| formula | symmetry | case | method | remark | result |
|---|---|---|---|---|---|
| Sr6Y2Al4O15 | C2, no. 5 | Dy_Y center, in the growth limit that most favours this defect | r2SCAN with HSE06 band edges | - | formation energy with Fermi level at valence band top (charge 0) -0.07 eV |
| (103)-oriented Ba2Ag2CoO2Se2 surface | I4/mmm, no. 139 | top layer half a plane of OSe2, then BaAg, from the bulk band edges | r²SCAN | - | ionization potential 4.7 eV |
| h-yttrium indium oxide | - | - | r²SCAN | - | formation energy -2.9 eV per atom |
| (010)-oriented Cs2Al2As2O7 surface | Imm2, no. 44 | top layer half a plane of Cs2O, then AlO | r²SCAN | - | mean surface energy 0.79 J/m²; filled surface states above valence top 1.17 eV; empty surface states below conduction bottom 0.56 eV; mean tensile surface stress averaged over directions 0.0 N/m |
| hexagonal InGaO3 | - | V_In× center, under indium-rich conditions | r²SCAN | - | unrelaxed formation energy 10.48 eV; change of net moment 1 μB |
| Sr0.25Ba0.75WO4 | I41/a, no. 88 | statistically disordered mixed crystal | HSE06 | - | gaps to the conduction edge at other points (near k = (0.36, 0.54, 0)) 6.37 eV; gaps to the conduction edge at other points (near k = (0.3, 0.06, 1)) 6.53 eV |
| (001)-oriented K2NiF4-type Sr2CoO4 surface | - | top layer O, then Sr | r²SCAN | - | tensile surface stress averaged over directions 1.4 N/m |
| Mg4HgS5 | R3m, no. 160 | V_Mg center, Wyckoff site 3a, x = 0, y = 0, z = 0 | r2SCAN with HSE06 band edges | - | transition level above valence band (-1/-2) 1.17 eV; transition level below conduction band (-1/-2) 1.11 eV |
| SrMo0.75Cr0.25O4 | I41/a, no. 88 | statistically disordered mixed crystal | r²SCAN | - | mixing energy 3.3 meV/atom; interaction parameter 0.104 eV per shared site; density 4.53 g/cm³; volume above Vegard's law 0.2 % |
| Cs3Tb2DyS6 | C2/m, no. 12 | V_Dy center, in the growth limit that most favours this defect | r2SCAN+rVV10 with HSE06 band edges | further charges may be stable | formation energy with Fermi level in mid gap 3.14 eV |
| (001)-oriented ScGa7N8 surface | Cm, no. 8 | top layer ScGaN2, then Ga2N2 and, on the other side, top layer Ga2N2, then Ga2N2 and Ga2N2 | r²SCAN | - | mean surface energy 1.69 J/m²; filled surface states above valence top 0.36 eV; empty surface states below conduction bottom 0.27 eV; mean tensile surface stress averaged over directions -0.1 N/m |
| NaPbB5O9 | P21/c, no. 14 | Na_Pb center | r2SCAN with HSE06 band edges | further charges may be stable | zero phonon line (electron capture at charge 0) 3.88 eV; relaxation energy (electron capture at charge 0) 1.44 eV; mean phonon energy (electron capture at charge 0) 110 meV; classical barrier to nonradiative capture (electron capture at charge 0) 1.03 eV; emission peak if radiative (electron capture at charge 0) 2.44 eV; emission width at 300 K (electron capture at charge 0) 0.95 eV |
| Y2ScN3 | Immm | (101) surface, ending in YN over ScN | r²SCAN | - | outer atoms move out from slab middle (Y) -0.01 Å; outer atoms move out from slab middle (N) -0.17 Å |
| Na2AuSb | Cmcm | Mg on Na's site | r2SCAN+rVV10 with HSE06 band edges | further charges may be stable | transition level above valence band (+1/0) 0.66 eV; transition level below conduction band (+1/0) 0.01 eV |
| GaAlO3 | R32, no. 155 | N_O center, at (0.71, 0, 0.5) on a 9e lattice site | HSE06 | further charges may be stable | emission width at 300 K (electron capture at charge 0) 0.78 eV |
| (100)-oriented SnB2S4 surface | P21/c, no. 14 | top layer S, then Sn, from the bulk band edges | r²SCAN | - | ionization potential 5.8 eV |